DFT results

Crystal & Case & Functional & Remark & Result \\
\hline
N(CH3)2_ads + HCOOH_ads → HN(CH3)2_ads + HCOO_ads over Mo(321) & - & RPBE//rev-vdW-DF2 & not checked against measurements & reaction energy (each species adsorbed separately) -0.39 eV \\
the reaction SiH4* → SiH3* + H* on Si-terminated hexagonal MoSi2(10-11) & - & RPBE//rev-vdW-DF2 & not checked against measurements & reaction energy (each species adsorbed separately) -0.69 eV \\
otherwise Cl-covered Si(001)-2×1 & reaction CH3* + H* → CH4(g) (recombinative desorption) at the two atoms of one dimer (Ge-CH3 and Ge-H), 2.36 nm² cell & r2SCAN+rVV10 & not checked against measurements & reaction energy (to the separated products) 1.28 eV; reaction energy (to the adsorbed products, before desorption) 1.05 eV; desorption energy of the gaseous product 0.23 eV \\
Si(001)-(2×1), bare except at the reaction site & reaction In(CH3)2* → InCH3* + CH3* (decomposition of an adsorbed fragment; the group's CH3 moves to a surface Si atom that is three or more bonds from its site, and its In atom bonds to a surface Si atom that is two bonds from its site) at the two atoms of one dimer (Si-In(CH3)2 and Si-CH3), 2.36 nm² cell & HSE06-D3(BJ)//r2SCAN+rVV10 & not checked against measurements; the surface rearranged as it relaxed & reaction energy (to the product, at the best site found) -1.73 eV \\
the reaction Al(CH3)3Cl* + Rh(PF3)2* → Rh(CH3)(PF3)2* + Al(CH3)2Cl* on Rh(211) & - & optB88-vdW//rev-vdW-DF2 & this method puts whole depositions too far uphill; a pose with a barely broken bond is lower & reaction energy (each species adsorbed separately) -0.77 eV \\
clean Ru(0001) & reaction SiH2(NEt2)2 → SiH(NEt2)2* + H* (SiH2(NEt2)2 = bis(diethylamino)silane), 1.57 nm² cell & r2SCAN+rVV10 & not checked against measurements & reaction energy (from the separated reactants to the adsorbed products) -4.44 eV \\
reaction of adsorbed H2O with adsorbed I to form adsorbed HI and adsorbed OH on the (110) surface of CsCl-structured RuSi terminated by both Ru and Si & - & RPBE//rev-vdW-DF2 & not checked against measurements & reaction energy (each species adsorbed separately) 0.99 eV \\
a-Si3N4 with 4.3 NH2/nm² and 4.3 NH/nm² & reaction [C6H5S]* + Mo(CO)6 → [C6H5S]Mo(CO)5* + CO at a full inhibitor layer of benzenethiol (bound by PhSH + NH2* → C6H5S* + NH3; 3.4 per nm²), 1.16 nm² cell & HSE06-D3(BJ)//r2SCAN+rVV10 & not checked against measurements; its edge-sharing tetrahedra may be unusually reactive; one patch of a glass that a learned potential made; the slab has a lower form & reaction energy (from the separated reactants to the adsorbed products) 1.55 eV \\